Calculated properties

r2SCAN on r2SCAN+rVV10 geometries gives 2H-MoSe2 (P63/mmc) substitutionally doped with phosphorus to 3.2×10²⁰ cm⁻³ (1% of the selenium sites) (bulk layered material, neutral dopants in a periodic supercell, r2SCAN+rVV10 lattice constants of the pristine host) (remark: the same calculation in HSE06 missed its lab check) a rigid-band optical mass change on switching on spin-orbit coupling (undoped host at the same hole concentration) of -1 %. HSE06 ΔSCF on r2SCAN geometries predicts that a native O interstitial next to substitutional Ge on the Y site in cubic yttrium oxide (Ia-3) (charge +1, on the Y site with 6 O at 2.25 to 2.33 Å, atom: O with 1 O at 1.48 Å, 1 Ge at 1.92 Å and 2 Y at 2.48 to 2.69 Å, part of the defect) (remark: such values missed their lab check) has an O 1s core-electron binding energy shift (ΔCEBE) relative to the pristine lattice of 3.58 eV. PBEsol ΔSCF on r2SCAN+rVV10 geometries predicts that a Cl atom (bonded to W, and to Al of the surface; Cl-W 2.43 Å, Cl-surface Al 2.34 Å; one of 2 alike) of intact adsorbed WOCl4 on clean NiAl(110) surface (adsorbate coverage of 1.08 per nm²) (remark: its lab check passed, but had no case like this; partly dissociated, with a bond stretched by over 18%) has a BE(Cl 2p3/2) relative to the Fermi edge with single-line experimental calibration of 199.01 eV. RPBE//rev-vdW-DF2 gives Al(N(CH3)2)3 adsorbed on Al-terminated θ-CuAl2(001) precovered with 3.8 N(CH3)2 per nm² (A = 1.83 nm²) (remark: the same calculation in rev-vdW-DF2 missed its lab check on clean surfaces; the surface itself rearranges; the layer rearranges into a higher form than its reference, and a lower one may exist) an adsorption energy, with more negative values meaning stronger binding of 2.34 eV and an adsorption energy difference from the bare surface (positive if weaker) of 3.41 eV. DFT-r2SCAN gives a Ga atom (bonded to 5 O; 3.55 Å from the defect) at an O vacancy holding two H (charge 0; as two H on metals; the missing O was bonded to 2 In and 1 Ga; nearest metals Ga at 1.9 Å, In at 2.0 Å, In at 2.1 Å, In at 3.4 Å and In at 3.8 Å) in amorphous indium gallium oxide with an atomic In:Ga ratio of 2:1 (remark: such values missed their lab check; a learned potential made the glass; the structure isn't a minimum in HSE06; includes a lasting rearrangement of the glass) a NQCC C_Q for Ga-71 of -9.0 MHz and an asymmetry parameter of the nuclear quadrupole interaction of 0.45. B2GP-PLYP-D3(BJ)//ωB97X-D3(BJ) predicts that the gas-phase dissociative electron attachment e⁻ + PtMe2(PMe3) → PtMe2⁻ + PMe3 (remark: not checked against measurements) has a thermochemical threshold at 0 K of 1.10 eV. DFT-r2SCAN gives an O atom (bonded to 4 In; 3.70 Å from the defect) at interstitial H (charge +1; as a hydroxyl; nearest metals In at 2.8 Å, In at 2.9 Å, In at 2.9 Å, In at 3.0 Å and In at 3.0 Å) in amorphous mixed oxide of indium, gallium and zinc in the atomic proportions 10:1:1 (remark: such values missed their lab check; a learned potential made the glass; includes a lasting rearrangement of the glass) a C_Q(¹⁷O) of -1.48 MHz and an asymmetry parameter of the nuclear quadrupole interaction of 0.20. r2SCAN-D4/SMD//B3LYP-D4 with no outer waters gives the aqueous conversion of [Bi(NH2OH)2(H2O)6]³⁺ (distorted dodecahedral, singlet, ligand bound by 2 O on N, protonated at amine N ×2) to [Bi(NH2OH)2(H2O)5]³⁺ (capped trigonal prismatic, singlet, ligand bound by 2 O on N, protonated at amine N ×2) (balanced by liquid water; ligand, in any protonation state: hydroxylamine) (remark: not checked against measurements) a standard Gibbs free energy change at 25 °C of -2.3 kJ/mol. r2SCAN on r2SCAN+rVV10 geometries gives a surface As atom (bonded to 3 Ga, and to Si of the adsorbate; 0.3 Å below the adsorbate-free surface's top heavy atom) beside the adsorbed product of the step SiH3(NiPr2) → SiH3* + NiPr2* on clean GaAs(110) surface (adsorbate coverage of 0.74 per nm²) (remark: the product may have lower forms) a Q_Bader of As (ground state) of -0.92 e and an As Bader charge (core-hole state, incl. hole charge) of -0.94 e. DFT-HSE06 gives Ag at an interstitial site in wurtzite beryllium oxide (remark: a lower state may be missing; the guest may have taken a host atom's site; the carriers may be the host's own; this method missed its lab check on levels) a zero-phonon line for hole capture in charge state 0 of 6.50 eV, a Franck–Condon shift for hole capture at charge 0 of 1.24 eV, an emission peak energy for radiative hole capture in charge state 0 of 5.26 eV and a luminescence band width at 300 K for capture of a hole by the defect with charge 0 of 0.85 eV. optB88-vdW//rev-vdW-DF2 gives SiH3SiH2 on Mo(321) with 7.2 preadsorbed Cl atoms per nm² (A = 1.11 nm²) (remark: the same calculation in rev-vdW-DF2 missed its lab check on clean surfaces; the layer rearranges into a higher form than its reference, and a lower one may exist; an adsorbate has partly split; an adsorbed state may be short-lived) a formation energy (reference species: SiH4(g), H2(g)) of -1.29 eV and an adsorption energy difference from the bare surface (positive if weaker) of 1.75 eV. ωB97M-V/SMD//B3LYP-D4 predicts that the third intermediate in the aqueous cleavage of the Ge-Ge bond of Ge(OH)-Ge at a corner of a ten-atom cage cut from germanium and capped with H, as on a (111) face (a cluster model of germanium) by HF2⁻ (3 further explicit waters, etchant at 1 mol/L, associative path; at this point: with the bond broken and a new group on the center) has a bond order (Wiberg) of the Ge–Ge linkage to the departing fragment of 0.06, an intrinsic atomic orbital partial charge on the central germanium atom of 0.89 e, an IAO charge on the leaving Ge of -0.30 e and a Ge-F Wiberg bond order (new bond) of 0.55. DFT-HSE06 gives substitutional Mn on the Hf site in hafnon (hafnium silicate) (charge +2, spin 5/2, about Cs symmetry, nucleus: Hf with 8 O at 2.07 to 2.34 Å, 3.37 Å from the atom with the most spin) (remark: hardly checked against measurements for such a metal; the isotropic part lacks core polarization) an isotropic component of the ¹⁷⁷Hf hyperfine tensor of 2.00 MHz and a dipolar ¹⁷⁷Hf hyperfine coupling constant T (A∥ = a_iso + 2T) of 0.22 MHz. DFT-r2SCAN predicts that a C vacancy next to substitutional P on the Si site in 4H-silicon carbide (P63mc) (4H structure, net charge +2, C3v-symmetric geometry) has a mean P–C distance (defect P to 3 C neighbours) of 1.818 Å and a total magnetic moment (spin contribution) of 1 μ_B. optB88-vdW//rev-vdW-DF2 gives the reaction SiHCl3* → SiHCl2* + Cl* on Si-terminated Mo3Si(110) precovered with 3.7 PF3 per nm² (1.35 nm² cell) (remark: not checked against measurements) a surface reaction energy ΔE, each adsorbate in its own cell of -0.22 eV. optB88-vdW on rev-vdW-DF2 geometries predicts that an ordered monolayer of the phosphonic acid C7H9O3P (R-PO(OH)2 → RPO3H* + H*, R = benzyl, H* on a surface anion) on unmodified ZrO2(-111) in the monoclinic phase (packing density 4.51 molecules/nm², 2 per supercell) (remark: not checked against measurements; a proton has passed between the heads, so the equation gives their average form) has an average reaction energy per adsorbate (uncoated surface and gas as reference, negative = favourable) of -3.10 eV.